DFT results

Pt2Ge (P63/mmc), in the unit cell of Ni2Ge by PBEsol -> density of states within about 0.2 eV of the Fermi energy 0.404 states/eV per atom
ε-titanium monoxide, (0001)-plane biaxial strain: +4.5%, cell clamped out of plane by LDA -> density of states within about 0.2 eV of the Fermi energy 0.187 states/eV per atom
ZrTi2Ag (P4/mmm) by r2SCAN -> density of states within about 0.2 eV of the Fermi energy 0.920 states/eV per atom, ⟨vF⟩ 2.287 10⁵ m/s, isotropically averaged Drude plasma energy 3.035 eV, unscreened plasma energy in the basal plane 3.162 eV, c-axis Drude plasma frequency 2.763 eV, direction-averaged ρλ 16.30 10⁻¹⁶ Ω m²
InSc2Hf (P4/mmm) by PBEsol -> density of states within about 0.2 eV of the Fermi energy 0.942 states/eV per atom, ⟨vF⟩ 3.206 10⁵ m/s, Voigt–Reuss–Hill shear modulus 47.11 GPa, modulus of elasticity (Hill average) 118.2 GPa, C11 142.0 GPa, C12 29.41 GPa
ordered Hf1.5Ti0.5BiP (P3m1) by PBEsol -> density of states within about 0.2 eV of the Fermi energy 0.286 states/eV per atom, Voigt–Reuss–Hill shear modulus 68.29 GPa, modulus of elasticity (Hill average) 172.1 GPa, C11 180.5 GPa, C12 77.93 GPa, C13 92.16 GPa
Cu3SbS4 (P-43m), uniaxially strained by +1.2% along [111] by r2SCAN -> density of states within about 0.2 eV of the Fermi energy 0.232 states/eV per atom, strain-induced change in total energy 0.804 meV/atom, applied uniaxial stress (σ > 0 for tension) 1.132 GPa
Pt5InP (P4/mmm) by OFR2 -> density of states within about 0.2 eV of the Fermi energy 0.186 states/eV per atom
ordered GeS0.5SeTe0.5 (P3m1) by rev-vdW-DF2 -> density of states within about 0.2 eV of the Fermi energy 0.451 states/eV per atom
PrAuSn (P63mc) by PBEsol -> density of states within about 0.2 eV of the Fermi energy 2.525 states/eV per atom, spin polarization around the Fermi energy 94.13 %, maximum local spin moment 1.982 μ_B
La2PdIrAl4 (Amm2) by vdW-DF-cx -> density of states within about 0.2 eV of the Fermi energy 0.751 states/eV per atom
Au5Ge (C2/m) by BLYP (remark: doubtful: it relaxed to a cell whose proportions differ from the given one's by over 8%) -> density of states within about 0.2 eV of the Fermi energy 0.325 states/eV per atom
La4PtIn3 (Pmm2) by r2SCAN+rVV10 -> density of states within about 0.2 eV of the Fermi energy 0.827 states/eV per atom
CoRh2Au (I-4m2) by rMS-RPBEl -> density of states within about 0.2 eV of the Fermi energy 1.456 states/eV per atom, ⟨vF⟩ 2.251 10⁵ m/s, spin polarization around the Fermi energy -45.17 %, maximum local spin moment 2.151 μ_B
CaGaN (P4/nmm) by HSE12s -> density of states within about 0.2 eV of the Fermi energy 0.118 states/eV per atom
C11b molybdenum digermanide by r2SCAN+D3(BJ) -> density of states within about 0.2 eV of the Fermi energy 0.147 states/eV per atom
TiNbNi2Zn2 (P-3m1) by rMS-RPBEl -> density of states within about 0.2 eV of the Fermi energy 0.431 states/eV per atom
MoNiSi2 (P4/nmm) by r2SCAN+rVV10 -> density of states within about 0.2 eV of the Fermi energy 0.222 states/eV per atom
FeIrCu2 (P4mm) by r2SCAN (remark: not the ground state) -> density of states within about 0.2 eV of the Fermi energy 0.806 states/eV per atom, ⟨vF⟩ 3.811 10⁵ m/s, spin polarization around the Fermi energy -5.37 %, maximum local spin moment 3.054 μ_B
ordered Ba0.5Ca0.5Zn0.5Cd0.5 (F-43m) by r2SCAN -> density of states within about 0.2 eV of the Fermi energy 0.793 states/eV per atom, ⟨vF⟩ 4.321 10⁵ m/s, isotropically averaged Drude plasma energy 3.898 eV, direction-averaged ρλ 17.01 10⁻¹⁶ Ω m²
TiMoSi3C5 (P3m1), (0001)-plane biaxial strain: +2%, cell clamped out of plane by WC -> density of states within about 0.2 eV of the Fermi energy 0.311 states/eV per atom
tantalum monoxide (R-3m), at 16 GPa by vdW-DF3-opt1 -> density of states within about 0.2 eV of the Fermi energy 0.399 states/eV per atom, ⟨vF⟩ 8.285 10⁵ m/s
ReNiPdSe6 (P312), in the unit cell of MnNiPdSe6 by MGGAC -> density of states within about 0.2 eV of the Fermi energy 0.808 states/eV per atom
ZrPt2SSe5 (P3m1) by r2SCAN+rVV10 -> density of states within about 0.2 eV of the Fermi energy 0.102 states/eV per atom
Hf2TaCN (R3m), in the unit cell of Hf2ZrCN by HISS -> density of states within about 0.2 eV of the Fermi energy 0.175 states/eV per atom
AuGeTe4 (C2/m) by r2SCAN -> density of states within about 0.2 eV of the Fermi energy 0.491 states/eV per atom
Ir3Pd3Ge2Si (Amm2) by OFR2 -> density of states within about 0.2 eV of the Fermi energy 0.457 states/eV per atom
Hf5Au (P4/mmm) by r2SCAN -> density of states within about 0.2 eV of the Fermi energy 0.959 states/eV per atom
TiVC (R-3m) by HISS -> density of states within about 0.2 eV of the Fermi energy 0.389 states/eV per atom
MnFeNiGa (F-43m), at 10 GPa by WC -> density of states within about 0.2 eV of the Fermi energy 0.606 states/eV per atom, ⟨vF⟩ 1.637 10⁵ m/s, spin polarization around the Fermi energy 82.49 %, maximum local spin moment 2.620 μ_B
Ti4ZnInP2 (P-6m2) by r2SCAN -> density of states within about 0.2 eV of the Fermi energy 0.642 states/eV per atom
Ta2VMo (Fm-3m) by HSE06 -> density of states within about 0.2 eV of the Fermi energy 1.034 states/eV per atom, ⟨vF⟩ 6.044 10⁵ m/s
Cu2ZnPbSe4 (I-4) by LDA -> density of states within about 0.2 eV of the Fermi energy 0.296 states/eV per atom